[ωB97X-D3(BJ)] gaseous HfF(NMe2)⁺, doublet, cation of: (dimethylamido)fluorohafnium: Hf Hirshfeld charge = 1.06 e, F Hirshfeld charge = -0.20 e, net charge on the dimethylamino ligand from Hirshfeld population analysis = 0.14 e, Hirshfeld ρs(Hf) = 0.97, Hirshfeld ρs(F) = 0.01, Hirshfeld spin on the dimethylamide ligand = 0.02
[RPBE//rev-vdW-DF2] HCHO* → CH₂* + O* on Mo(111) (remark: not checked against measurements): energy change of the surface reaction, each species adsorbed on its own = -0.79 eV
[r2SCAN+rVV10//rev-vdW-DF2] the reaction Rh(EtCp)(cod)* + O* → Rh(cyclo[C(CHCH3)CHCHCHCH])(cod)* + OH* on Rh(111), cod: 1,5-cyclooctadiene (remark: the same calculation in rev-vdW-DF2 missed its lab check; the barrier may be too low, as DFT didn't follow the whole path; the slab's lower magnetic state isn't used): activation barrier from reactants adsorbed at infinite separation = 0.99 eV
[LAK ΔSCF on r2SCAN geometries] m-phase HfO₂(010) film between TiN(001) contacts, Hf atom (bonded to 6 O at 2.02 to 2.22 Å and 1 N at 2.59 Å; bonded to the added O; 2.6 Å into the monoclinic HfO2(010) from the electrode's outer plane) at interstitial O (2.1 Å into the monoclinic HfO2(010) from the electrode's outer plane) in a stack (remark: atoms' shifts narrowly missed their lab check; one small model of the interface; the stack has a lower, rebuilt form; includes a wider rearrangement of the stack; atoms move off their sites; a final state screened by an electron from the metal, up to 1 eV under the poorly screened one; the oxide's binding energies are probably too high): Hf 4f BE shift vs. HfF₄(g) (solid from EF, gas from E_vac) = -7.89 eV
[HSE06] N interstitial in a Ti₃AlC(001)/amorphous HfO₂/Ti₃AlC(001) stack, outer atomic plane of the electrode at interface 1, 7.2·10¹³ per square centimeter (remark: one site in one model; run without spin; not checked against measurements): formation energy with the electron reservoir at the electrode Fermi level and N₂ molecules as the atomic reservoir = -2.83 eV
[r2SCAN] amorphous mixed oxide of indium, gallium and zinc in the atomic proportions 2:1:1, Zn atom (bonded to 4 O; to 5 O without the defect; 2.11 Å from the defect) at interstitial H (charge -1; as a hydroxyl; nearest metals Zn at 2.1 Å, Zn at 2.3 Å, Ga at 2.3 Å, In at 2.7 Å and In at 3.0 Å) (remark: such values missed their lab check; a learned potential made the glass; it may ionize in a larger cell; metals trap two of the electrons, and in HSE06 such forms are almost never as stable as charge +1): ⁶⁷Zn NMR quadrupolar coupling parameter C_Q = 21.9 MHz, electric-field-gradient (EFG) asymmetry η = 0.79
[PBEsol] Σ27 (115)[1-10] symmetric tilt grain boundary in CsCl-type RhAl (remark: not checked against measurements): γGB = 1.426 J m-2
[RPBE//rev-vdW-DF2] the reaction CH3NH2* → CH2NH2* + H* on Si-terminated NbSi2(10-12): ETS − E(gas-phase reactant) = 1.17 eV
[r2SCAN+rVV10] HCl-adsorbed rutile SnO₂(110) (surface density 7.0 HCl nm⁻², no preadsorbed species), periodic surface cell, 1.29 nm² in area (remark: a rebuilt layer, which a real surface needn't reach; from a provisional projection; sensitive to the slab's thickness): average O-Sn back-bond ICOHP before surface modification (bonds that stay intact, surface O that receives 1 added H) = -6.07 eV, ⟨ICOHP⟩ of intact O–Sn backbonds, after modification, surface O with 1 added H = -4.44 eV
[r2SCAN + Landauer transport] Σ3 (445̄)/(2̄2̄7) [11̄0] asymmetric tilt grain boundary in copper, fcc phase (remark: this method missed its lab check): resistance-area product = 0.120 fΩ m², ⟨R⟩ for electrons impinging from the (445̄) grain = 11.2 %, ⟨R⟩ for electrons impinging from the (2̄2̄7) grain = 12.6 %, conductance per area from the Landauer formula = 0.9908 ×10¹⁵ S/m²
[PBE0-D3(BJ)//ωB97X-D3(BJ)] electron-induced loss of a singly charged hydrogen cation from gas-phase PH₂Cl leaving neutral PHCl and 2 free electrons (remark: not checked against measurements): 0 K thermochemical limit for the reaction = 16.76 eV
[r2SCAN + T-matrix and Boltzmann transport] 4H-SiC, lanthanum substituting for silicon, 4H structure, k site of the Si sublattice, defect charge -1, 1e20 defects per cm³, phonon-carrier scattering excluded, isotropic average (remark: this method missed its lab check on dopants that give free carriers; the defect's scattering is probably a little low): kL (T = 300 K, boundary scattering length 20 nm) = 24.6 W/mK, kL (T = 300 K, boundary scattering length 100 nm) = 51.1 W/mK, kL (T = 300 K, boundary scattering length 1000 nm) = 77.1 W/mK
[PBEsol ΔSCF on r2SCAN+rVV10 geometries] Ru(0001) surface with a 1/4 ML p(2×2) oxygen adlayer in hcp hollow sites, N atom (in C4H12N2Si; bonded to 2 C and Si) of reacted SiH2(NMe2)2 (split into C4H12N2Si (on O and Ru) and 2 × H (on Ru)), adsorbate coverage of 0.99 per nm² (remark: its lab check passed, but had no case like this; other products may be lower): N 1s BE (vs. EF, one-point calibration to experiment) = 398.19 eV
[ωB97M(2)//PBE0-D3(BJ)] the gas-phase reaction SiMe(OMe)3 + NH3 → SiMe(NH2)(OMe)2 + MeOH (remark: not checked against measurements; the barrier from the reactants' complex may be much higher): single-step enthalpy of the transition state relative to separated reactants at 298 K = 125.9 kJ/mol
[transition-state theory on ωB97M(2)//PBE0-D3(BJ)] gas-phase reaction IrF5 + H2 → IrHF4 + HF (remark: not checked against measurements; oxidative addition wasn't searched): common logarithm of the pseudo-unimolecular rate constant in s⁻¹ at 200 °C with the co-reactant at 100 Pa = 2.8, common logarithm of the pseudo-unimolecular rate constant in s⁻¹ at 300 °C with the co-reactant at 100 Pa = 2.9, common logarithm of the pseudo-unimolecular rate constant in s⁻¹ at 400 °C with the co-reactant at 100 Pa = 3.0
[rev-vdW-DF2//r2SCAN+rVV10] amorphous SiO₂ surface with an OH density of 4.1 nm⁻², etch step (*O)SiF3 + HF(g) + H2O(g) → *OH + H2O(g) + SiF4(g) (HF breaking the last Si-O back bond, with H2O as the proton's relay; once the site has reacted with 1 HF), one Si at the site coordinated before the step to F at 1.56, 1.57 and 1.57 Å and O at 1.59 Å, 1.45 nm² simulation cell (remark: r2SCAN+rVV10 missed its lab check on barriers; a barrierless path may exist; one patch of a glass that a learned potential made; one site of one small amorphous model; the surface is metastable, as it has a lower form): energy barrier from the adsorbed state = 0.41 eV, apparent activation barrier relative to the separated reactants = -0.87 eV, reverse activation barrier relative to an intermediate = 0.18 eV, overall barrier including desorption (largest rise from any state to a later one) = 1.09 eV
[HSE06-D3(BJ)//r2SCAN+rVV10] LaF3(0001), ligand transfer F* + Si(CH3)4 → CH3* + SiF(CH3)3, which hands CH3 to a top La atom (originally bonded to 9 F), 1.33 nm² cell (remark: r2SCAN+rVV10 missed its lab check on barriers): energy barrier from the adsorbed state = 2.13 eV, apparent activation barrier relative to the separated reactants = 1.53 eV
[r2SCAN] hexagonal Ga1 N1 (P6₃mc), wurtzite, (101̄0)[1̄21̄0] shear, all other stress components relaxed: shear-induced dilatation at 21% shear strain = -1.3 %, shear-induced dilatation at 24.5% shear strain = -1.9 %, shear-induced dilatation at 28% shear strain = -2.6 %, shear-induced dilatation at 31.5% shear strain = -3.6 %
[HSE06] interstitial H near the a-HfO₂/a-InGaZn₄O₇ interface, site in a-HfO₂ at 4.7 Å from interface no. 1, bound to 1 O in the +1 state and to 3 Hf in the -1 state (remark: one site in one model; one charge is only metastable; this method missed its lab check; includes rebonding): mass-weighted distortion ΔQ (+1/-1) = 15.9 amu^½ Å
[HSE06 ΔSCF on r2SCAN+rVV10 geometries] hydroxylated monoclinic HfO2(-111), with 2.3 terminal OH and 2.3 bridging OH per nm², C atom (bonded to 3 H and O) of intact adsorbed SiMe3(OMe), coverage 0.76 per nm² (remark: its lab check passed, but had no case like this; at best metastable, as a reacted form is lower): C 1s binding energy (referenced to the vacuum level of the adsorbate-free surface, calibrated to one measured line) = 291.88 eV
[ωB97M-V without VV10//ωB97X-D3(BJ)] gaseous Ir(Me-amd)(C2H4)2, name: (N,N'-dimethylacetamidinato)bis(ethylene)iridium: μ = 3.29 D
[ωB97X-D3(BJ)] gaseous MoCl3(PMe3)2⁻, triplet, anion of: trichlorobis(trimethylphosphine)molybdenum: zero-point energy correction = 6.381 eV
[scalar-relativistic LDA] an isolated pair of neutral Mo and Pb atoms, lowest electronic state found, relative to the separate atoms (remark: not checked against measurements; lacks spin-orbit coupling, which matters here): V(r = 1.1 Å) = 186.8 eV, V(r = 1.2 Å) = 123.3 eV, V(r = 1.3 Å) = 82.12 eV, V(r = 1.4 Å) = 54.90 eV, V(r = 1.5 Å) = 36.24 eV, V(r = 1.6 Å) = 23.66 eV
[HSE06-D3(BJ)//r2SCAN+rVV10] Si(111) covered by 1 ML F (one per top Si atom), etch step (*Si)3SiF + CF3(g) → (*Si)2SiF(CF3) + *Si• (CF3• breaking the Si-Si back bond), periodic surface cell, 1.15 nm² in area (remark: this method missed its lab check on barriers; its electronic state is in doubt; semilocal DFT tends to lower or remove radicals' barriers): reverse activation barrier relative to an intermediate = 0.72 eV